Calculated properties

crystal, space group, theory, remark, result, observed
MnFe2Sn2O10H3, Pmn2_1, r2SCAN meta-GGA, -, V/N 10 Å³/atom, -
CuCsO2, Cmcm, r2SCAN meta-GGA, -, theoretical density 4.32 g/cc; signed distance to the hull of all other phases (positive above) -80 meV/atom; cohesive energy 3.71 eV per atom, -
Ti2NaO4, Fd-3m, r2SCAN meta-GGA, -, net magnetization 0.1 μ_B/atom, -
RbSmTe2, R-3m, GGA-PBE, -, theoretical density 5.19 g/cc; signed distance to the hull of all other phases (positive above) -127 meV/atom, -
Pb2Gd2La4C, I4/mmm, r2SCAN+rVV10, -, largest atom-resolved magnetic moment 7.07 μB; saturation magnetic polarisation J_s 0.00 T; spin polarization ratio at the Fermi energy (absolute value) 0.0 %; E(lowest non-FM order) − E(FM) -30 meV per magnetic atom, -
BaAg2SnTe4, I222, HSEsol, -, V/N 33 Å³/atom, -
YLuCl6, R3, DD-r2SCANH with spin-orbit coupling, -, calculated band-gap energy 8.4 eV, -
PuScS3, Pnma, r2SCAN+rVV10, -, largest atom-resolved magnetic moment 4.71 μB; saturation magnetic polarisation J_s 0.54 T; E(lowest non-FM order) − E(FM) 7 meV per magnetic atom, -
V2CrMgO6, R3, r2SCAN+rVV10, -, V/N 10 Å³/atom, -
IrRuTiO6, P4_2nm, r2SCAN meta-GGA, -, theoretical density 7.62 g/cc; signed distance to the hull of all other phases (positive above) 59 meV/atom; cohesive energy 5.68 eV per atom; total density of states (TDOS) at E_F 0.07 per eV per atom, -
KNaTe, Pnma, HSE06 hybrid DFT, -, ΔH_f -1.1 eV per atom, -
B2 GaRu, -, r2SCAN meta-GGA, -, theoretical density 10.52 g/cc; signed distance to the hull of all other phases (positive above) 5 meV/atom; cohesive energy 4.89 eV per atom; total density of states (TDOS) at E_F 0.88 per eV per atom, -
ReMoB, P4/mbm, r2SCAN meta-GGA, -, theoretical density 13.75 g/cc; cohesive energy 6.76 eV per atom; total density of states (TDOS) at E_F 0.53 per eV per atom, -
GaY3S6, Cmc2_1, r2SCAN meta-GGA, -, ΔH_f -2.0 eV per atom, -
Rb4LiCl5, I4/m, r2SCAN+rVV10, -, net magnetization 0.0 μ_B/atom, -
spinel CdDy2S4, -, r2SCAN+rVV10, 4f moments left out, net magnetization 0.0 μ_B/atom, -
titanium trichloride, R32, GGA-PBE, -, theoretical density 2.66 g/cc; signed distance to the hull of all other phases (positive above) 67 meV/atom; cohesive energy 4.00 eV per atom, "TiCl3 (phase not stated): density = 2.68 g/cm³ (approximate), cohesive energy = 3.93 eV per atom (heats of formation)"
MnGd3Cl, P3m1, GGA-PBE, -, theoretical density 6.55 g/cc; signed distance to the hull of all other phases (positive above) 29 meV/atom; cohesive energy 3.88 eV per atom; total density of states (TDOS) at E_F 0.99 per eV per atom, -
LiLaMnGe2, I-4m2, r2SCAN meta-GGA, -, largest atom-resolved magnetic moment 3.85 μB; saturation magnetic polarisation J_s 0.47 T; spin polarization ratio at the Fermi energy (absolute value) 44 %; E(lowest non-FM order) − E(FM) 48 meV per magnetic atom, -
Os2VTa3B3, Pmma, GGA-PBE, -, net magnetization 0.0 μ_B/atom, -
Ir5Sb3Te5Se2, Cm, HSE06 hybrid DFT, -, calculated smallest direct gap 0.90 eV, -
nickel monoboride, Pnma, r2SCAN meta-GGA, -, net magnetization 0.0 μ_B/atom, -
As8S14, P-1, r2SCAN+D4, -, theoretical density 2.81 g/cc; signed distance to the hull of all other phases (positive above) 132 meV/atom, -
ScNaS2, Fd-3m, DD-r2SCANH, -, calculated band-gap energy 3.0 eV, -